DFT results

## OH-terminated SiO2(101) (α-cristobalite, single silanols, 4.9 OH nm⁻²), etch step (*O)3Si(OCH3) + HF(g) → (*O)2SiF(OCH3) + *OH (HF breaking the Si-O back bond), 1.63 nm² slab model
r2SCAN+rVV10 results
remark: charges from the smooth valence density
net Bader charge on the Si atom involved in the reaction at the transition state: 3.24 e
net Bader charge on the O atom involved in the reaction at the transition state: -1.56 e
net Bader charge on the F atom involved in the reaction at the transition state: -0.81 e
net Bader charge on the H atom involved in the reaction at the transition state: 0.70 e